compound  case  method  remark  energy of segregation from the most favorable bulk Mo site (negative for exothermic segregation) [eV]
interstitial oxygen at the asymmetric Σ27 grain boundary (1 -4 1)/(-11 -4 5) in body-centred cubic molybdenum (35.4° misorientation)  position 55 in the MLIP stability order of 87 sites (most stable = 1), coverage of 0.79 solute atoms per nm²  r²SCAN  not checked against measurements; the solute changed the boundary's structure  -1.79